1. SrNi₃Mn₄O₁₂ in Im-3: PBE+U formation energy -1.8 eV/atom
2. CeRhCd₂In₃ in P-4m2: DFT (PBEsol) formation energy -0.3 eV/atom